Simulation summary

- Br-terminated Si(001)-(2×1), neutral S atom on Si's site, lateral cell area of 2.36 nm²: RPBE//r²SCAN+rVV10 (remark: r2SCAN+rVV10 missed its lab check; includes a rearrangement of the surface) segregation energy from the ninth atomic layer to the third atomic layer (under a dimer row) (negative if favourable) -0.16 eV